Calculated properties

- Ga$_{2}$O$_{3}$ in the amorphous phase, Ga atom (bonded to 4 O; 3.76 Å from the defect) at an O vacancy (charge 0; the missing O was bonded to 3 Ga; nearest metals Ga at 1.6 Å, Ga at 1.6 Å, Ga at 2.7 Å, Ga at 3.1 Å and Ga at 3.6 Å): LAK on r2SCAN geometries (remark: such values missed their lab check; a learned potential made the glass) ⁷¹Ga C_Q 22.0 MHz
- a-InGaO (In:Ga = 3:1), O atom (bonded to 4 In; 3.46 Å from the defect) at an O vacancy holding one H (charge +1; as H on metal; the missing O was bonded to 3 In and 1 Ga; nearest metals Ga at 2.0 Å, In at 2.1 Å, In at 2.2 Å, In at 2.4 Å and In at 3.6 Å): r²SCAN (remark: not checked against measurements; a learned potential made the glass; without the cell's charged background, about 0.2 eV higher per unit of positive charge; with the core hole its sign may differ) initial-state O 1s core-level shift (CLS) from the mean O binding energy in the defect-free film -0.03 eV, initial-state O 1s core-level shift (CLS) from the same atom's binding energy in the pristine structure 0.19 eV
- MoS$_{2}$ monolayer with an H adatom density of 5.7 nm⁻², simulation cell with a 1.40 nm² cross-section parallel to the surface: r2SCAN+rVV10 (remark: a rebuilt layer, which a real surface needn't reach; its electronic state is in doubt) number of cleaved back bonds in the supercell 7
- a-HfO$_{2}$/a-InGaZn$_{4}$O$_{7}$ stack, In atom (bonded to 5 O at 2.09 to 2.33 Å; 3.8 Å from the defect's centre; 4.1 Å into the amorphous InGaZn4O7 from the interface) at a Zn vacancy with added H (charge +2; spin moment 1 μB; 2.5 Å into the amorphous InGaZn4O7 from the interface) in a stack: r2SCAN ΔSCF on HSE06 geometries (remark: atoms' shifts narrowly missed their lab check; one small model of the interface; the mean of any spin-split line; includes a wider rearrangement of the stack; atoms move off their sites; the passivant doesn't stay bonded at the defect) In 3d binding energy shift relative to the average inside the defect-free amorphous InGaZn$_{4}$O$_{7}$ -0.10 eV
- hexafluorobutadiene adsorbed on bare wurtzite ZnO(10-10), not dissociated, surface concentration 0.75E14 cm-2: HSE06-D3//r2SCAN+rVV10 (remark: not checked against measurements; a bond of the surface opens) adsorption energy, defined as E(adsorbate/surface) − E(surface) − E(free adsorbate) -2.00 eV
- Si(100)-(2×1), with one H on each dimer atom, etch step (*Si)2(*SiH)Si• + HBr(g) → (*Si)2(*SiH)SiBr + H(g) (the dangling bond taking Br from HBr), 1.18 nm² cell: rev-vdW-DF2//r2SCAN+rVV10 (remark: r2SCAN+rVV10 missed its lab check on barriers; semilocal DFT tends to lower or remove radicals' barriers) activation energy from the adsorbed state 0.60 eV, barrier height relative to the separated reactants 0.24 eV, transition-state energy relative to the adsorbed products -0.03 eV, effective barrier (largest energy rise from an earlier to a later state along the pathway, including desorption) 0.67 eV
- hafnon (hafnium orthosilicate), pair made of a phosphorus dopant on a silicon site and a lanthanum dopant on a hafnium site (PSi–LaHf), charge -1, spin 1/2, about C1 symmetry, nucleus: O with 1 Si at 1.63 Å and 2 Hf at 2.11 to 2.26 Å, 3.21 Å from the atom with the most spin: HSE06 (remark: this charge is never the stable one) N$_{p}$↑ − N$_{p}$↓ in the atom's PAW sphere 0.008 electrons
- bare monoclinic-phase HfO$_{2}$ (-111) substrate, W atom (in F4W; bonded to 4 F, and to 2 O of the surface) of the adsorbed product of the step WF5* → WF4* + F* (earlier: WF6 dissociates at its bond to F), adsorbed at an areal density of 0.76/nm²: r2SCAN ΔSCF on r2SCAN+rVV10 geometries (remark: not checked against measurements; the product may have lower forms; less sure for a transition metal in a compound) initial-state part of BE(W 4f7/2) − BE(4f7/2 of W bonded to 6 F in WF$_{6}$ gas) -2.50 eV
- gas-phase adduct of Rh(CH$_{3}$O)Cl$_{2}$ with CH$_{3}$OH preceding protonolysis to Rh(CH$_{3}$O)$_{2}$Cl and HCl, multiplicity = 1: ωB97M-V//ωB97X-D3(BJ) (remark: not checked against measurements) relative enthalpy at 298 K (vs. separated reactants) -91.0 kJ/mol
- Mn substituting for Al at the RuAl(110)/Ta-terminated WC-type TaN(0001) coincidence interface, one solute per 1.51 nm² of interface, lattice-matched at 6:10 surface cells with a 24.7° twist, mismatch strain of 1.6% and -0.5% taken up by TaN: PBEsol (remark: not checked against measurements; an idealized interface, with no sites tried inside the TaN) E$_{seg}$ at the most stable segregation site, relative to a substitutional site in bulk RuAl (negative if bound) -0.06 eV
- amorphous In-Ga-Zn oxide (In:Ga:Zn = 3:2:1), O atom (bonded to 2 In and 1 Ga; 3.97 Å from the defect) at interstitial H (charge -1; as a hydroxyl; nearest metals In at 2.6 Å, Zn at 2.6 Å, In at 2.7 Å, Ga at 2.8 Å and Ga at 3.0 Å): r²SCAN (remark: not checked against measurements; a learned potential made the glass; it may ionize in a larger cell; metals trap two of the electrons, and in HSE06 such forms are almost never as stable as charge +1; without the cell's charged background, about 0.2 eV higher per unit of positive charge; with the core hole its sign may differ) initial-state O 1s core-level shift (CLS) from the mean O binding energy in the defect-free film -0.06 eV, initial-state O 1s core-level shift (CLS) from the same atom's binding energy in the pristine structure 0.29 eV
- a-GaZnO (Ga:Zn = 1:1), O atom (bonded to 2 Ga and 1 Zn; 3.13 Å from the defect) at an O vacancy with one H 2.2 Å away (charge -1; as H on metal; the missing O was bonded to 1 Ga and 3 Zn; the metals nearest to the vacant site are Zn at 1.5 Å, Zn at 1.9 Å, Zn at 2.1 Å, Ga at 2.3 Å and Ga at 3.4 Å): HSE06 on r2SCAN geometries (remark: such values missed their lab check; a learned potential made the glass; the structure isn't a minimum in HSE06; metals trap two of the electrons) C_Q(¹⁷O) 5.05 MHz